DFT results

According to DFT (r2SCAN), V on Mo's site at the top of the slip by 1/2[11-1] on (112) in Mo in Im-3m has a Bader charge of V at the site nearest the fault plane of 0.65 e, a dNN(V), site closest to fault plane of 2.64 Å, a Bader charge on V in the bulk-like region far from the fault of 0.74 e, a nearest-neighbor distance of V far from the fault of 2.708 Å and a defect relaxation volume away from the fault, in the bulk-like region of -2.4 Å^3.
According to r²SCAN+rVV10, V single atom on pristine 1H-phase MoS2 monolayer, free-standing (adsorbed state, relaxed) has a net Bader charge of V of 1.06 e, a Hirshfeld atomic spin moment, V of 3.12 μB, a net magnetic moment (spin) of 5 μB, a nearest-neighbour V–S distance of 2.29 Å and a nearest-neighbour V–Mo distance of 2.84 Å.
According to r²SCAN+rVV10, single V atom on a freestanding h-BN sheet, one layer thick, with one N atom removed (adsorption minimum, atom coming from beneath the sheet) has a net Bader charge of V of 0.60 e, a Hirshfeld atomic spin moment, V of 3.17 μB, a net magnetic moment (spin) of 4 μB and a nearest-neighbour V–B distance of 2.10 Å.
According to r²SCAN on r²SCAN+rVV10 geometries, a V atom (bonded to O and 3 Cl) of gaseous trichlorooxovanadium (VOCl3) (isolated molecule) has a net Bader charge of the vanadium atom in the ground state of 1.97 e and a final-state Bader charge of V, including the core-hole charge of 1.66 e.
According to DFT (r2SCAN), V replacing Nb at the peak of the γ-surface path for a 1/2[1-11] displacement on (110) in niobium in Im-3m, #229 has a Bader charge of V at the site nearest the fault plane of 0.16 e, a dNN(V), site closest to fault plane of 2.757 Å, a Bader charge on V in the bulk-like region far from the fault of 0.24 e, a nearest-neighbor distance of V far from the fault of 2.83 Å and a defect relaxation volume away from the fault, in the bulk-like region of -3.3 Å^3.
According to DFT (r2SCAN), V on Si's site at the extrinsic stacking fault on (111) in SiC in F-43m (charge +1) has a Bader charge of V at the site nearest the fault plane of 1.72 e, a dNN(V), site closest to fault plane of 1.924 Å, a Bader charge on V in the bulk-like region far from the fault of 1.70 e and a nearest-neighbor distance of V far from the fault of 1.92 Å.
According to DFT (r2SCAN), an added V atom in a-W2N (inserted into the largest voids, then relaxed, average over sites) (remark: a learned potential made the glass) has a q_Bader(V) at the lowest-barrier saddle point of 1.43 e, a Bader volume of V at the saddle point of the lowest-barrier hop of 9.2 Å^3, a magnetic moment of V at the saddle point of the lowest-barrier hop of 0.7 μB and a V nearest-neighbor distance in the transition state of the easiest hop of 1.96 Å.
At the DFT (r2SCAN) level, amorphous Ru50Ta50 with one Ru atom replaced by V (average over sites) (remark: a learned potential made the glass) shows a net Bader charge of V of 0.78 e, a Bader volume of V of 10.6 Å^3, an atomic magnetic moment of V of 0.3 μB and a d_min(V–X), X = any neighbouring atom of 2.38 Å.
At the r²SCAN+rVV10 level, one vanadium atom on an unsupported 1H-phase WS2 monolayer with one sulfur vacancy on the upper side (adsorbed from above) shows a net Bader charge of V of 0.92 e, a Hirshfeld atomic spin moment, V of 1.57 μB, a net magnetic moment (spin) of 1 μB, a nearest-neighbour V–W distance of 2.56 Å and a nearest-neighbour V–S distance of 2.71 Å.
According to r²SCAN (VASP), substitutional V solute on the Ge site at a coherent (111) twin boundary in germanium in Fd-3m, #227 (charge state +1) (remark: the charge may not stay on the guest) has a Bader charge of V at the site nearest the fault plane of 1.0 e, a closest vanadium–germanium contact at the position nearest the plane of the fault of 2.470 Å, a V off-site displacement (site nearest the fault plane) of 0.01 Å, a Bader charge on V in the bulk-like region far from the fault of 1.0 e, a smallest vanadium–germanium separation well away from the fault of 2.468 Å and a V off-site displacement (far from the fault plane) of 0.00 Å.
According to r²SCAN+rVV10, V single atom on pristine GaS monolayer, free-standing (adsorbed state, relaxed) has a net Bader charge of V of 1.17 e, a Hirshfeld atomic spin moment, V of 1.82 μB, a net magnetic moment (spin) of 1 μB, a nearest-neighbour V–S distance of 2.33 Å and a nearest-neighbour V–Ga distance of 2.36 Å.
According to DFT (r2SCAN), an added V atom in a-Ti42C17N41 (inserted into the largest voids, then relaxed, average over sites) (remark: a learned potential made the glass) has a q_Bader(V) at the lowest-barrier saddle point of 1.36 e, a Bader volume of V at the saddle point of the lowest-barrier hop of 10.7 Å^3, a magnetic moment of V at the saddle point of the lowest-barrier hop of 1.40 μB and a V nearest-neighbor distance in the transition state of the easiest hop of 1.98 Å.